Computed values

We ran r2SCAN+D4 on BiSbTe3 [P2/m] and found that its CBM effective mass is 0.10 m_0.
When PdBaLiH3 [#194] is calculated with WC, the CBM effective mass is 0.38 m_0.
We ran LDA on an atomically thin sheet of 3R-MoSe2 [#160] (1 layer) (remark: doubtful) and found that its CBM effective mass is 0.56 m_0.
When MgSrSe2 [#123] is calculated with r²SCAN (remark: doubtful), the CBM effective mass is 0.16 m_0.